InY4S2 (space group Cmcm) by r2SCAN+rVV10 => nearest neighbours (Y–S) 2.69 Å, nearest neighbours (Y–In) 3.08 Å
HoNaP2O7 (space group P21/c) by r2SCAN meta-GGA => nearest neighbours (P–O) 1.50 Å, nearest neighbours (Ho–O) 2.17 Å, nearest neighbours (Na–O) 2.41 Å
LaHfSb (space group I4/mmm) by r2SCAN+rVV10 => nearest neighbours (Hf–Sb) 3.02 Å, nearest neighbours (La–Sb) 3.24 Å
CrCoIr3 (space group P-1) by r2SCAN meta-GGA => nearest neighbours (Co–Co) 2.55 Å, nearest neighbours (Cr–Ir) 2.60 Å
Sr2RhPuO6 (space group P21/c) by r2SCAN+U => nearest neighbours (Rh–O) 2.04 Å, nearest neighbours (Pu–O) 2.12 Å, nearest neighbours (Sr–O) 2.52 Å
SnP4O11 (space group P21/c) by r2SCAN meta-GGA => nearest neighbours (P–O) 1.46 Å, nearest neighbours (Sn–O) 2.29 Å
Sn2YCa (space group Amm2) by r2SCAN meta-GGA => nearest neighbours (Sn–Sn) 2.96 Å, nearest neighbours (Ca–Sn) 3.14 Å, nearest neighbours (Y–Sn) 3.20 Å
SnNdCsS4 (space group P21/m) by r2SCAN+rVV10 => nearest neighbours (Sn–S) 2.35 Å, nearest neighbours (Nd–S) 2.86 Å, nearest neighbours (Cs–S) 3.35 Å
ordered BaPt2Sb1.5As0.5 (space group P-4m2) by r2SCAN meta-GGA => nearest neighbours (Pt–As) 2.65 Å, nearest neighbours (Pt–Sb) 2.65 Å, nearest neighbours (Ba–Sb) 3.51 Å
Ir2CrW (space group I4/mmm) by r2SCAN meta-GGA => nearest neighbours (Cr–Ir) 2.71 Å, nearest neighbours (W–Ir) 2.71 Å
AgSrF4 (space group I41/a) by r2SCAN meta-GGA => nearest neighbours (Ag–F) 2.09 Å, nearest neighbours (Sr–F) 2.47 Å
ordered K2Se0.8S0.2 (space group I4/m) by r2SCAN+rVV10 => nearest neighbours (K–S) 3.22 Å, nearest neighbours (K–Se) 3.29 Å